DFT results

compound	symmetry	functional	Sc phonon band center [cm-1]	As phonon band center [cm-1]	Te phonon band center [cm-1]
Sc$_{3}$AsTe$_{3}$	P6$_{3}$/m, No. 176	r2SCAN+rVV10	192	149	102